Formula	Space group	Case	Method	Remark	Result	expt.
wolframite-type InVO4	P2/c	Br substituting for O (2-fold site), 1 in 16	r2SCAN+rVV10	-	total spin moment m_s of the cell 1 μ_B; highest spin moment of any atom 0.793 μ_B	-
Ca2O4Zr(010)	Pbam	19.6 Å film	HSEsol	-	theoretical band gap E_g 4.7 eV	-
BiSe2	C2/m	sheet, 1 layer	rVV10	-	electron affinity (EA) 4.4 eV	-
SrAl4O7	C2/c	S substituting for O (site 4 of 4), 1 in 14	HISS	-	theoretical widest band gap in the vicinity of the Fermi level 6.010 eV; theoretical electronic gap between occupied and empty levels 6.010 eV	SrAl4O7 (C2/c): optical gap 5.11 eV (powder, doped with 15% Dy3+, combustion synthesis, UV absorption)
FeMnSi2Y(100)	I-4m2	7.7 Å film	DFT-HSE06	doubtful	WF 4.1 eV	-
GaO4ScZn	R3m	-	B3LYP	-	theoretical widest band gap in the vicinity of the Fermi level 4.521 eV; theoretical electronic gap between occupied and empty levels 4.521 eV	-
CoCu7(010)	P21/m	6.2 Å film	DFT-r2SCAN	-	DOS near E_F (about ±0.2 eV) 0.387 states/eV per atom; electron spin polarization in an energy window around E_F -13.64 %	-
Hf3Se6Te4Zr2	P3m1	neutral Se_Te center (site 1 of 4), 45-atom cell	r2SCAN+D3(BJ)	-	average outward relaxation of the first-neighbor shell around the defect -0.064 Å; maximum change in position of a host atom 0.067 Å	-